Calculated properties

Q: What does HSE06 give for Zn₂NbMg (110) (P4/mmm) (6.2 Å thick) (remark: doubtful: it includes the strain energy of another functional's geometry)?
A: The surface energy per unit area is 1.43 J m⁻².

Task: estimate the PBEsol+SOC result for Fe₃La₂ (101̄0) (P3̄m1) (3.5 Å thick).
Answer: surface energy per unit area 1.47 J m⁻²